DFT results

When CCCHCO/W(110) is calculated with rev-vdW-DF2, the minimum bond length from adsorbed-species carbon to surface tungsten is 2.04 Å, the minimum bond length from adsorbed-species oxygen to surface tungsten is 1.98 Å, the maximum C–C bond distance in the adsorbate is 1.45 Å, the internal C-H bond length of the adsorbate is 1.10 Å and the internal C-O bond length of the adsorbate is 1.38 Å.